{"formula": "Ag2CdO4", "sg": "Fd-3m", "xc": "r2SCAN", "magnetic moment [μ_B/atom]": 0.55}
{"formula": "TiAl2Si", "sg": "P42/mmc", "xc": "r2SCAN", "magnetic moment [μ_B/atom]": 0.00}
{"formula": "Hf3AsN3", "sg": "P42/mnm", "xc": "r2SCAN", "magnetic moment [μ_B/atom]": 0.00}
{"formula": "LaThSc2Ge2", "sg": "P4/mmm", "xc": "r2SCAN", "magnetic moment [μ_B/atom]": 0.39}
{"formula": "Hf8B16H", "sg": "P3m1", "xc": "r2SCAN", "magnetic moment [μ_B/atom]": 0.00}
{"formula": "Zr6CuSi8S4", "sg": "Cmcm", "xc": "r2SCAN", "magnetic moment [μ_B/atom]": 0.00}
{"formula": "La2PtSi2", "sg": "C2/m", "xc": "r2SCAN", "magnetic moment [μ_B/atom]": 0.00}
{"formula": "Sc4GeS2", "sg": "Cmcm", "xc": "r2SCAN", "magnetic moment [μ_B/atom]": 0.00}
{"formula": "wurtzite-derived Zn3MoN4", "xc": "r2SCAN+rVV10", "magnetic moment [μ_B/atom]": 0.00}
{"formula": "Pd3In2", "sg": "P-3m1", "xc": "r2SCAN", "magnetic moment [μ_B/atom]": 0.00}
{"formula": "La2OTe2", "sg": "Pnma", "xc": "r2SCAN", "magnetic moment [μ_B/atom]": 0.00}
{"formula": "NaSc36As32Te8", "sg": "C2/m", "xc": "r2SCAN+rVV10", "magnetic moment [μ_B/atom]": 0.00}
{"formula": "Co8Mn7CrS16", "sg": "P-4", "xc": "r2SCAN", "remark": "the magnetic order is undecided", "magnetic moment [μ_B/atom]": 0.66}
{"formula": "KLiTa4Te3", "sg": "P4/mmm", "xc": "r2SCAN", "magnetic moment [μ_B/atom]": 0.00}
{"formula": "Ti6PbC5", "sg": "P63/mmc", "xc": "r2SCAN", "magnetic moment [μ_B/atom]": 0.00}
{"formula": "Pt4Ge", "sg": "P3m1", "xc": "r2SCAN+rVV10", "magnetic moment [μ_B/atom]": 0.00}
{"formula": "Ti5O7N2", "sg": "C2/m", "xc": "HSE06", "magnetic moment [μ_B/atom]": 0.00}
{"formula": "GeSe", "sg": "Pca21", "xc": "r2SCAN+D4", "magnetic moment [μ_B/atom]": 0.00}
{"formula": "MgBe10C4N2", "sg": "R-3m", "xc": "r2SCANh", "magnetic moment [μ_B/atom]": 0.00}
{"formula": "Na5Sr5Sm6SbS15", "sg": "I-4m2", "xc": "r2SCAN+rVV10", "remark": "4f moments left out", "magnetic moment [μ_B/atom]": 0.00}
{"formula": "TaO(AsO4)", "sg": "C2/c", "xc": "r2SCAN", "magnetic moment [μ_B/atom]": 0.00}
{"formula": "RbCuSe", "sg": "Pnma", "xc": "PBEsol", "magnetic moment [μ_B/atom]": 0.00}
{"formula": "Ca2Zr5O12", "sg": "P-1", "xc": "r2SCAN", "magnetic moment [μ_B/atom]": 0.00}
{"formula": "CaPtAl", "sg": "Pnma", "xc": "r2SCAN", "magnetic moment [μ_B/atom]": 0.00}
{"formula": "FeCoB8", "sg": "P2/m", "xc": "r2SCAN", "magnetic moment [μ_B/atom]": 0.15}
{"formula": "Cs4CaH4S", "sg": "I4/m", "xc": "r2SCAN+rVV10", "magnetic moment [μ_B/atom]": 0.00}
{"formula": "K6Ir2O9", "sg": "Cm", "xc": "r2SCAN", "magnetic moment [μ_B/atom]": 0.00}
{"formula": "ZnGe2I6", "sg": "P-3m1", "xc": "r2SCAN+rVV10", "magnetic moment [μ_B/atom]": 0.00}
{"formula": "CaGd3Y4N8", "sg": "I4/mmm", "xc": "r2SCAN", "magnetic moment [μ_B/atom]": 1.25}
{"formula": "Na2PaI6", "sg": "Pnnm", "xc": "r2SCAN+rVV10", "remark": "the magnetic order is undecided", "magnetic moment [μ_B/atom]": 0.11}
{"formula": "Li8TaO6", "sg": "P-1", "xc": "r2SCAN", "magnetic moment [μ_B/atom]": 0.00}
{"formula": "BaMnO3", "sg": "Pm-3m", "xc": "HSE06", "remark": "the magnetic order is undecided", "magnetic moment [μ_B/atom]": 0.00}